DFT results

HSE06 on r²SCAN+rVV10 geometries predicts that wurtzite GaN with La on 8.33% of the cation sites ((0001) film at 0% biaxial strain, one quasi-random Ga44La4N48 cell, uniform polarization reversal through the layered hexagonal structure) (remark: not checked against measurements) has a switching barrier of 501.0 meV per formula unit.
DFT (LDA) predicts that nonstoichiometric wurtzite-type ZnO in which 4.17% of the oxygen positions are left empty and uncompensated (stress-free Zn48O46 supercell, lowest-barrier unconstrained polarization reversal pathway found in 48 f.u.) (remark: not checked against measurements) has a switching barrier of 62.8 meV per formula unit.